Calculated properties

- KBaSnBiO6 (F-43m, no. 216), 12 GPa: PBEsol+D3(BJ)-ATM mean atomic volume 13.1 Å3/atom